compound  space group  functional  repulsion by spin fluctuations μₛ
LiRuGa2  Fm-3m, no. 225  DFT (LDA)  0.08